* monoclinic ZrO2 of space group P21/c doped with Y at a 3.12% cation-site fraction and F at a 1.56% anion-site fraction, 0 GPa, Zr31YO63F quasirandom supercell, single configuration: r²SCAN+rVV10 (remark: not checked against measurements) energy relative to the polar orthorhombic Pca2_1 phase -30.7 meV per formula unit
* Cd7Sc (Cmcm), r²SCAN meta-GGA geometry, axes labelled b, c, a from longest to shortest: HSE06 + Boltzmann transport with a constant mean free path (remark: the same calculation in r2SCAN missed its lab check; the mean Hall coefficient's sign depends on the scattering that is assumed) ordinary Hall coefficient for B ∥ a and ω_cτ ≪ 1 at 295 K (R_H < 0 for electrons) 0.802 ×10⁻¹⁰ m³/C, ordinary R_H at 295 K (H ∥ b, low-field limit, negative if electron-like) -0.098 ×10⁻¹⁰ m³/C, ordinary Hall coefficient R_0 in the low-field limit (T = 295 K, H ∥ c, negative for electrons) 1.06 ×10⁻¹⁰ m³/C, ordinary Hall effect (OHE) coefficient averaged over orientations at 295 K (weak field, negative for electrons) 0.587 ×10⁻¹⁰ m³/C
* zincblende ZnS(110) surface with one H2S adsorbed per surface Zn atom and 1/3 of the molecules dissociated to SH + H, band of the rock of SH2 bonded to Zn (mixed with the wag of SH2 bonded to Zn; the higher in wavenumber of 2 such; one mode per cell), 1.2 nm² supercell: rev-vdW-DF2 harmonic vibrational wavenumber ν̃ 657 1/cm
* amorphous InGaZnO4 generated with a cooling rate of 3 K/ps, O atom (bonded to 2 Ga and 1 Zn; 2.63 Å from the defect) at interstitial H (charge -1; as H on metal; nearest metals Zn at 1.8 Å, In at 2.0 Å, Zn at 2.1 Å, Ga at 3.1 Å and Ga at 3.4 Å): r²SCAN (remark: such values missed their lab check; a learned potential made the glass; usually not the lowest form at this charge; includes a lasting rearrangement of the glass) ¹⁷O C_Q 5.28 MHz, η (EFG) 0.62
* C at the Σ7 symmetric tilt grain boundary of bcc W with boundary plane (321) and tilt axis [-111], A = 0.94 nm² per solute: RPBE (remark: the same calculation in r2SCAN missed its lab check) lowest segregation energy, referenced to an interstitial site in bulk W (negative values favour segregation) -2.02 eV
* the gas-phase dissociative ionization e⁻ + RhS2 → RhS⁺ + S + 2 e⁻: PBE0-D3(BJ)//ωB97X-D3(BJ) (remark: not checked against measurements; a ground state's spin is unsure; a species has a lower, rearranged form) thermochemical threshold E_th(0 K) 11.47 eV
* baddeleyite-type TiO2 with 6 Hf for Ti in 8 formula units, one quasi-random cell, stress-free: DFT-LDA (remark: not checked against measurements; these methods wrongly put other TiO2 phases below rutile; the baddeleyite-type cell's phonons weren't tested) relative energy (rutile = 0) -185.3 meV per formula unit
* low-cristobalite SiO2 (101) facet carrying trimethylsilyloxy groups at 2.4/nm² and OH at 2.4/nm², reacted acetone (turned into C4H9O (with CH3 from the slab, on Si)), 0.61 nm⁻² coverage: r²SCAN on r²SCAN+rVV10 geometries (remark: one of several forms of this termination; other products may be lower) ΔE_vac (adsorbate-covered minus adsorbate-free surface) 0.11 eV
* hydrogenated a-SiC containing 42 atom % H (Si40C44H60 supercell), reaction Si-H + HF → Si-F + H2 of one molecule with one Si-H bond, one representative bond, length 1.49 Å, reacting Si center with 2 H and 2 C neighbors, departing H with 1 Si: PBE0-D3(BJ) on r²SCAN+rVV10 geometries (remark: the glass is a bond-switching model) calculated zone-center band gap of the bare supercell before adding the molecule 4.32 eV, calculated E_g (supercell, Γ, pre-reaction complex) 4.32 eV, calculated E_LUMO − E_HOMO at Γ for the TS cell 4.31 eV, calculated E_g (supercell, Γ, product state) 4.32 eV
* isolated sodium atom on a free-standing hexagonal BN monolayer with a single nitrogen vacancy, as adsorbed, incident from above, supercell with 71 atoms in the sheet: HSE06+rVV10 on r²SCAN+rVV10 geometries top filled electronic level, measured from the vacuum level on the side where the atom sits -3.56 eV, LUMO energy relative to the vacuum level on the atom's side -1.64 eV
* wurtzite-type Ga0.75Sc0.25N with indium substituted on 8.33% of the cation sites, 0 GPa, Ga32Sc12In4N48 quasirandom supercell, single configuration: DFT-LDA (remark: the same calculation in r2SCAN+rVV10 missed its lab check) ε_∞,⊥ 6.16, ε∞ (E ∥ c) 6.37
* clean TiN(100) surface, reaction Mo(PhEt)2 → Mo(PhEt)* + PhEt* (Mo(PhEt)2 = bis(ethylbenzene)molybdenum) at a full inhibitor layer of aniline (bound by aniline → C6H6N* + ½ H2; 4.5 per nm²), 1.78 nm² surface unit cell: optB88-vdW//r²SCAN+rVV10 (remark: not checked against measurements; a structure isn't fully relaxed; a surface atom is drawn up, over an unknown barrier; from a constrained structure, not a true saddle; its electronic state is in doubt) transition-state level, with the zero of energy at the separated reactants 4.67 eV, ΔE_TS, inhibited minus uninhibited surface, each at its best site 4.83 eV
* trigonal NbLiO3, S at the O position: DD-RSH-CAM shortest S–O bond length, q = +6 1.54 Å, S dopant offset from the lattice site at q = +6 2.24 Å, shortest S–O bond length, q = +2 1.65 Å, S dopant offset from the lattice site at q = +2 0.74 Å, shortest S–Li bond length, q = 0 2.24 Å, S dopant offset from the lattice site at q = 0 0.35 Å
* the gas-phase reaction GeMe4 + H2O → GeMe3(OH) + CH4: transition-state theory on ωB97M(2)//PBE0-D3(BJ) (remark: not checked against measurements; the barrier from the reactants' complex may be much higher) log10 of the pseudo-first-order rate coefficient (s⁻¹) at 200 °C under 100 Pa of the co-reactant -20.3, log10 of the pseudo-first-order rate coefficient (s⁻¹) at 300 °C under 100 Pa of the co-reactant -16.1, log10 of the pseudo-first-order rate coefficient (s⁻¹) at 400 °C under 100 Pa of the co-reactant -13.2
* a-In-Ga-O (cation ratio In:Ga = 1:1), O atom (bonded to 2 In and 1 Ga at 1.86 to 2.22 Å), pristine structure from quench run 2: HSE06 on r²SCAN geometries (remark: such values missed their lab check; a learned potential made the glass) ¹⁷O C_Q 5.47 MHz
* amorphous WO3 with 4.1 OH/nm² (model of the native oxide on W), bis(ethylcyclopentadienyl)ruthenium adsorbed on a full inhibitor layer of (dimethylamino)trimethylsilane (bound by SiMe3(NMe2) + H* → SiC3H9* + C2H7N; 2.7 per nm²), 1.46 nm² surface unit cell: transition-state theory on optB88-vdW//r²SCAN+rVV10 (remark: not checked against measurements; one patch of a glass that a learned potential made; with estimated vibrations) Arrhenius parameter E_a of molecular desorption at 250 °C 0.77 eV, 150 °C rate constant for desorption as the intact molecule, as log10(k/s⁻¹) 9.1, 250 °C rate constant for desorption as the intact molecule, as log10(k/s⁻¹) 10.9, 350 °C rate constant for desorption as the intact molecule, as log10(k/s⁻¹) 12.0
* gaseous GaMe(iBu), name: isobutyl(methyl)gallium: ωB97M-V//ωB97X-D3(BJ) energy of the relaxed cation relative to the cation at the neutral geometry -1.15 eV, ΔE for anion relaxation from the neutral equilibrium structure -0.45 eV
* a single Si adatom on monolayer 1T-HfS2: GGA-PBEsol (remark: the same calculation in r2SCAN+rVV10 missed its lab check on barriers) hopping barrier along the easiest diffusion direction 0.583 eV
* gas-phase reaction SbCl2Br → SbCl2 + Br: a collision-limit estimate on ωB97M(2)//PBE0-D3(BJ) (remark: not checked against measurements) upper bound on log10(k∞/s⁻¹) at 200 °C -13.8, upper bound on log10(k∞/s⁻¹) at 300 °C -8.5, upper bound on log10(k∞/s⁻¹) at 400 °C -4.8
* BPSG (Si28B6P4O75 model, Si:B:P = 14:3:2), reaction P-O + H2O → P-OH + H-O of one molecule with one P-O bond, at one 1.58 Å bond picked for a low product, with the attacked P bonded to 4 O, and the leaving O to 1 P and 1 Si at an angle of 122° to the bond, with the molecule beside it, before it reacts: r²SCAN+rVV10 (remark: the glass is a bond-switching model) net Bader charge of the phosphorus atom under attack 3.74 e, AIM charge on the departing oxygen atom -1.59 e, Bader charge on the O atom of the molecule -1.26 e, Bader charge of the transferred hydrogen 0.64 e
* clean (110) surface of molybdenum, reaction Ru(EtCp)2 → Ru(EtCp)* + EtCp* (Ru(EtCp)2 = bis(ethylcyclopentadienyl)ruthenium) at a full inhibitor layer of butanethiol (bound by BuSH → C4H9S* + ½ H2; 5.9 per nm²), 1.54 nm² surface unit cell, gas-phase pressure of 10 Pa: transition-state theory on r²SCAN+rVV10 (remark: not checked against measurements; from a constrained structure, not a true saddle; the inhibitors move aside, over an unknown barrier; with estimated vibrations) log10 of the prefactor of the reaction from the adsorbed state in s⁻¹ at 250 °C 12.9, log10[k(250 °C)/s⁻¹] for the adsorbed precursor state reacting -63.7
* NbI_ads + H_ads -> Nb_ads + HI_ads on NbSi2(10-12) (Si-terminated): optB88-vdW//rev-vdW-DF2 (remark: the same calculation in rev-vdW-DF2 missed its lab check) reaction barrier referenced to the separately adsorbed reactants 2.51 eV
* the gas-phase dissociation GaMePh → GaMe + Ph: ωB97M-V//ωB97X-D3(BJ) (remark: not checked against measurements) energy required to break the bond at T = 0 K 1.82 eV
* T-phase (P42/nmc) ZrO2 (001) film with 6 layers of metal ions and vacuum on both sides, hkl in the 3.6 × 3.6 × 5.2 Å cell setting, 3 H2O/26 Å² adsorbed on each face: r²SCAN+rVV10 (remark: not checked against measurements; the film left that phase as it relaxed, and what it became depends on the search; some molecules are loosely bound and turn easily; sensitive to the arrangement of H) mean Bader charge of H2O bound to no cations (at the face with the higher vacuum level) -0.01 e, average cation–H2O bond length for H2O coordinated to 1 cation on the higher-vacuum-level face 2.42 Å, mean QTAIM charge of H2O bonded to 1 cation at the surface with the higher vacuum energy level 0.01 e
* metathesis reaction WOF4 + Al(CH3)3 → WO(CH3)F3 + Al(CH3)2F in the gas phase: PW6B95-D3(BJ)//ωB97X-D3(BJ) (remark: not checked against measurements) Δ_rH(298 K) -66.7 kJ mol⁻¹
* 2H-WSe2 (P63/mmc), P at the Se position: r²SCAN+rVV10 with HSE06 band edges (remark: this method missed its lab check) most positive stable charge 0.00 e, lowest value of q among the stable charge states -1 e
* Ru2LaSi2 (I4/mmm), crystal structure from r2SCAN: r²SCAN Sharvin conductance per unit area through the (001) plane 0.611 ×10¹⁵ S/m², Sharvin conductance per unit area through the (100) plane 0.347 ×10¹⁵ S/m², Sharvin conductance per unit area through the (110) plane 0.365 ×10¹⁵ S/m², Sharvin conductance per unit area through the (101) plane 0.401 ×10¹⁵ S/m², Sharvin conductance per unit area through the (111) plane 0.370 ×10¹⁵ S/m²
* third intermediate in the aqueous cleavage of the Hf-O bond of Hf(OH)3-OHf(OH)3 (a cluster model of HfO2) by HF2⁻, no further explicit waters, etchant at 1 mol/L, a path on which the metal first binds the new group; at this point: with the bond whole and a new group other than water on the metal: B3LYP-D4/C-PCM (remark: a structure keeps a stray imaginary mode) Hf–O_LG distance (LG: leaving group) 2.164 Å
* CH2OH* dissociation to CH2* + OH* on Al3Ti(110)-Al: harmonic transition-state theory on optB88-vdW//rev-vdW-DF2 (remark: the same calculation in rev-vdW-DF2 missed its lab check on barriers) log10 of the forward rate constant in s⁻¹ at 200 °C 7.3, log10 of the forward rate constant in s⁻¹ at 300 °C 8.3, log10 of the forward rate constant in s⁻¹ at 400 °C 8.9, log10 of the reverse rate constant in s⁻¹ at 300 °C, per site at unit coverages -5.7
* B in place of one Si atom 1.4 Å below the Si-terminated NiSi2(111) surface: rev-vdW-DF2 (remark: this method missed its lab check on pure metals) formation energy of substitutional B at the Si site relative to BH3(g) − 3/2 H2(g) and Si(s) 0.46 eV, segregation energy ΔE_seg referenced to a like site 4.6 Å beneath the surface (negative values favour this site) 0.03 eV
* Rh (Fm-3m), freestanding 0.83-nm-diameter nanowire oriented along the [100] direction, 15 atoms/cell: RPBE on rescaled r²SCAN geometries (remark: functionals differ widely on its moments) DOS at E_F 2.02 states/(eV atom)
* CCl2I + H⁻ channel of DEA to gaseous CHCl2I: r²SCAN-D4//ωB97X-D3(BJ) (remark: not checked against measurements) thermochemical threshold E_th(0 K) 2.97 eV